Calculations on the gas-phase dissociation InCl2I → InCl2 + I with ωB97M-V//ωB97X-D3(BJ) (remark: not checked against measurements) yield a bond dissociation energy at 0 K of 2.56 eV. Calculations on the gas-phase dissociation SiH(NHtBu)2 → Si(NHtBu)2 + H with PBE0-D3(BJ)//ωB97X-D3(BJ) (remark: not checked against measurements) yield a bond dissociation energy at 0 K of 1.77 eV. With r2SCAN-D4//ωB97X-D3(BJ), we obtain for the reaction WO(NH2)2(g) → W(NH2)2(g) + O(g) (remark: not checked against measurements; a ground state's spin is unsure) a bond dissociation energy at 0 K of 8.10 eV. With r2SCAN-D4//ωB97X-D3(BJ), we obtain for the gas-phase dissociation SiMeCl3 → SiCl3 + CH3 (remark: not checked against measurements) a bond dissociation energy at 0 K of 3.67 eV. With PBE0-D3(BJ)//ωB97X-D3(BJ), we obtain for the gas-phase dissociation SnMe3(OiPr) → SnMe2(OiPr) + CH3 (remark: not checked against measurements) a bond dissociation energy at 0 K of 2.82 eV. Calculations on the gas-phase dissociation AlCl2(NEt2) → AlCl2 + NEt2 with ωB97M-V//ωB97X-D3(BJ) (remark: not checked against measurements) yield a bond dissociation energy at 0 K of 4.01 eV. Calculations on the gas-phase dissociation GeH3(OiPr) → GeH2(OiPr) + H with ωB97M-V//ωB97X-D3(BJ) (remark: not checked against measurements) yield a bond dissociation energy at 0 K of 3.45 eV. With B2GP-PLYP-D3(BJ)//ωB97X-D3(BJ), we obtain for the gas-phase dissociation AlMe(SMe) → Al(SMe) + CH3 (remark: not checked against measurements) a bond dissociation energy at 0 K of 1.70 eV. With ωB97M-V//ωB97X-D3(BJ), we obtain for the gas-phase dissociation Nb(OH)4 → Nb(OH)3 + OH (remark: not checked against measurements; a ground state's spin is unsure) a bond dissociation energy at 0 K of 4.39 eV. Calculations on the gas-phase dissociation InMe2(OSiH3) → InMe2 + SiH3O with r2SCAN-D4//ωB97X-D3(BJ) (remark: not checked against measurements) yield a bond dissociation energy at 0 K of 4.09 eV. Calculations on the gas-phase dissociation SnH3Ph → SnH2Ph + H with B2GP-PLYP-D3(BJ)//ωB97X-D3(BJ) (remark: not checked against measurements) yield a bond dissociation energy at 0 K of 3.11 eV. With ωB97M-V//ωB97X-D3(BJ), we obtain for the gas-phase dissociation SbS2 → SbS + S (remark: not checked against measurements) a bond dissociation energy at 0 K of 2.34 eV. Calculations on the gas-phase dissociation [InI3]2 → InI3 + InI3 with ωB97M-V//ωB97X-D3(BJ) (remark: not checked against measurements) yield a bond dissociation energy at 0 K of 1.03 eV. With CCSD(T)//ωB97X-D3(BJ), we obtain for the gas-phase dissociation AlCl2(NEtMe) → AlCl(NEtMe) + Cl (remark: not checked against measurements) a bond dissociation energy at 0 K of 5.12 eV. Calculations on the reaction SiClBr2I(g) → SiClBrI(g) + Br(g) with CCSD(T)//ωB97X-D3(BJ) (remark: not checked against measurements) yield a bond dissociation energy at 0 K of 3.73 eV. With ωB97M-V//ωB97X-D3(BJ), we obtain for the reaction Ti(GeH3)Cl3(g) → TiCl3(g) + GeH3(g) (remark: not checked against measurements) a bond dissociation energy at 0 K of 1.46 eV. With r2SCAN-D4//ωB97X-D3(BJ), we obtain for the gas-phase dissociation SnF2Cl → SnF2 + Cl (remark: not checked against measurements) a bond dissociation energy at 0 K of 1.77 eV. With B2GP-PLYP-D3(BJ)//ωB97X-D3(BJ), we obtain for the reaction CFI2(g) → CFI(g) + I(g) (remark: not checked against measurements) a bond dissociation energy at 0 K of 1.52 eV. Calculations on the gas-phase dissociation GeH(vinyl) → GeH + C2H3 with PBE0-D3(BJ)//ωB97X-D3(BJ) (remark: not checked against measurements) yield a bond dissociation energy at 0 K of 3.10 eV. Calculations on the gas-phase dissociation GaMe2(OCH2CF3) → GaMe(OCH2CF3) + CH3 with r2SCAN-D4//ωB97X-D3(BJ) (remark: not checked against measurements) yield a bond dissociation energy at 0 K of 2.96 eV. Calculations on the gas-phase dissociation ScCl2(NCO) → ScCl2 + NCO with PBE0-D3(BJ)//ωB97X-D3(BJ) (remark: not checked against measurements) yield a bond dissociation energy at 0 K of 5.26 eV. With ωB97M-V//ωB97X-D3(BJ), we obtain for the gas-phase dissociation LaCl3(OMe2) → LaCl2(OMe2) + Cl (remark: not checked against measurements) a bond dissociation energy at 0 K of 5.65 eV. Calculations on the gas-phase dissociation CFBrI → CFI + Br with CCSD(T)//ωB97X-D3(BJ) (remark: not checked against measurements) yield a bond dissociation energy at 0 K of 1.96 eV. With B2GP-PLYP-D3(BJ)//ωB97X-D3(BJ), we obtain for the reaction Ir(CO)3(NO)(g) → Ir(CO)2(NO)(g) + CO(g) (remark: not checked against measurements) a bond dissociation energy at 0 K of 1.74 eV.